First-principles data

According to PBE0-D3(BJ)/SMD//B3LYP-D4, HF-mediated Si–O bond scission in aqueous Si(OH)<sub>3</sub>-OSn(OH)<sub>3</sub> (a molecular model of tin silicate) (associative pathway, 3 additional explicit waters, etchant concentration 1 mol/L) (remark: this method missed its lab check; the change with temperature is unreliable; the metal has fewer neighbors than in many solids, so may react far more easily than its film; the metal may hold too few waters; forms with a further bridge, which can be much lower, were left out) has a log10 of the Eyring rate per bond in s⁻¹ (80 °C, 1 mol/L of etchant) of 5.7.

At the ωB97M-V/C-PCM//B3LYP-D4 level, the aqueous cleavage of the Zr-O bond of Zr(OH)3-OZr(OH)3 (a cluster model of ZrO2) by H3PO4 (6 further explicit waters, etchant at 1 mol/L, a path on which the metal first binds the new group) (remark: this method missed its lab check; the change with temperature is unreliable; the metal has fewer neighbors than in many solids, so may react far more easily than its film; the metal may hold too few waters; ωB97M-V's barriers on metals are below measured ones; forms with a further bridge, which can be much lower, were left out) shows a log10 of the Eyring rate per bond in s⁻¹ (80 °C, 1 mol/L of etchant) of 0.6 and a log10 of the Eyring rate per bond in s⁻¹ (160 °C, 1 mol/L of etchant) of 3.0.